crystal & symmetry & method & result \\
\hline
Mg$_{3}$Al & I4/mmm, no. 139 & r2SCAN & L* 95; color coordinate a* 0.00; CIELAB b* (+ yellow, − blue) 0.00; CIELAB chroma 0.00 \\
Rb$_{3}$Cd$_{2}$SbO$_{6}$ & C2/m, no. 12 & r2SCAN & electron effective mass at 2° from the normal to the ab plane 0.40 m_e; conduction-band effective mass normal to that direction 0.30 m_e \\
Hf$_{6}$ON & R-3, no. 148 & r2SCAN & L* 75; color coordinate a* 0.00; CIELAB b* (+ yellow, − blue) 1; CIELAB chroma 1 \\
Tl2UTe2Br2 & P-1 & HSE06 & theoretical electronic band gap 1.49 eV \\
KNaPt(CN)4·3H2O & Cc & r²SCAN+rVV10 & elastic shear modulus 9.4 GPa; Young's modulus (Y) 25.1 GPa; Poisson's ratio 0.34; ρ$_{calc}$ 2.79 g/cm³; bulk modulus −V(∂P/∂V) 25.8 GPa; universal elastic anisotropy index 1.0 \\
Sc$_{3}$Ni$_{2}$CuAl$_{3}$ & P-62m, no. 189 & r2SCAN & N_3d(E$_{F}$) of Sc in states/(eV·Sc atom) 0.73; N_3d(E$_{F}$) of Ni in states/(eV·Ni atom) 0.36; N_3d(E$_{F}$) of Cu in states/(eV·Cu atom) 0.069; N_3p(E$_{F}$) of Al in states/(eV·Al atom) 0.47 \\
Cu$_{2}$AsO$_{4}$ & I4$_{1}$/amd, no. 141 & r2SCAN & compression modulus 83 GPa \\
Ba$_{3}$GeI$_{2}$ & Fddd, no. 70 & r²SCAN+rVV10 & average net Bader charge per Ba atom 1.28 e; average net Bader charge per Ge atom -2.15 e; average net Bader charge per I atom -0.85 e \\